Computed values

Crystal	System	Theory	Remark	Overall barrier (largest rise from any state to a later one, desorption included) [eV]
m-HfO2(-111) chlorinated to 9.2 Cl per nm²	ligand transfer Cl* + Zn(CH3)2 → CH3* + ZnCl(CH3), which hands CH3 to a top Hf atom (originally bonded to 4 O and 3 Cl), simulation cell with a 1.31 nm² cross-section parallel to the surface	r2SCAN+rVV10	this method missed its lab check on barriers; includes the strain of a crowded layer; the product has a lower form	1.84